Calculated properties

scission of surface-bound CH3NH into surface-bound CH3 and NH on Ru(10-11) by harmonic transition-state theory on rev-vdW-DF2 (remark: this method missed its lab check on barriers) → 200 °C forward rate constant, log10(k/s⁻¹) 1.2, 300 °C forward rate constant, log10(k/s⁻¹) 3.4, 400 °C forward rate constant, log10(k/s⁻¹) 4.9, log10 of the reverse rate constant in s⁻¹ at 300 °C, per site at unit coverages -6.7
scission of surface-bound BH2N(CH3)2 into surface-bound N(CH3)2 and BH2 on Mo(111) by harmonic transition-state theory on RPBE//rev-vdW-DF2 → 200 °C forward rate constant, log10(k/s⁻¹) 9.3, 300 °C forward rate constant, log10(k/s⁻¹) 10.0, 400 °C forward rate constant, log10(k/s⁻¹) 10.6, log10 of the reverse rate constant in s⁻¹ at 300 °C, per site at unit coverages 6.3, log10 of the reactive uptake coefficient per gas-surface collision at T = 300 °C -0.8